Calculated properties

With PBEsol+D3, we obtain for GaAl$_2$InP$_3$As (space group Amm2) an energy of mixing from InGa3P3As and InAl3P3As in the Amm2 structure of -2.576 meV/atom.